Within harmonic transition-state theory on RPBE//rev-vdW-DF2, CH₃C(O)₂CHC(CH₃)O(ad) → acac(ad) + O(ad) on ruthenium (101̄5) (acac: acetylacetonate) is found to have a log10 k_fwd (s⁻¹) at 200 °C of 12.0, a log10 k_fwd (s⁻¹) at 300 °C of 12.3, a log10 k_fwd (s⁻¹) at 400 °C of 12.5 and a log10 of the reverse rate constant in s⁻¹ at 300 °C, per site at unit coverages of -3.2.

Within harmonic transition-state theory on optB88-vdW//rev-vdW-DF2, CH₂CH(ads) → CH₂C(ads) + H(ads) on the Ir(211) surface (remark: the same calculation in rev-vdW-DF2 missed its lab check on barriers) is found to have a log10 k_fwd (s⁻¹) at 200 °C of 7.1, a log10 k_fwd (s⁻¹) at 300 °C of 8.1, a log10 k_fwd (s⁻¹) at 400 °C of 8.8 and a log10 of the reverse rate constant in s⁻¹ at 300 °C, per site at unit coverages of 6.6.

Within harmonic transition-state theory on RPBE//rev-vdW-DF2, the ligand-dissociation step Mo(cyclo[C(CHCH₃)CHCHCHCHCH])* ⟶ Mo* + cyclo[C(CHCH₃)CHCHCHCHCH]* at the Mo(110) surface (remark: close to its periodic image, so may depend on the cell's size) is found to have a log10 k_fwd (s⁻¹) at 200 °C of 8.0, a log10 k_fwd (s⁻¹) at 300 °C of 8.9, a log10 k_fwd (s⁻¹) at 400 °C of 9.6 and a log10 of the reverse rate constant in s⁻¹ at 300 °C, per site at unit coverages of 6.1.

Within harmonic transition-state theory on rev-vdW-DF2, the bimolecular surface reaction of RhCl(CO)₂ and AlH₂ adsorbates to Rh(CO)₂ and AlH₂Cl adsorbates on the (111) face of rhodium (remark: this method missed its lab check on barriers; a bond is so stretched that an adsorbate may be little more than its pieces; the barrier may be far too high, as the path may not begin at the reactant's lowest pose; only an estimate, as no saddle converged; further bonds break past the saddle) is found to have a log10 of the forward reaction rate per site in s⁻¹ at unit coverages and 200 °C of 6.9, a log10 of the forward reaction rate per site in s⁻¹ at unit coverages and 300 °C of 7.9, a log10 of the forward reaction rate per site in s⁻¹ at unit coverages and 400 °C of 8.6 and a log10 of the reverse rate constant in s⁻¹ at 300 °C, per site at unit coverages of 0.5.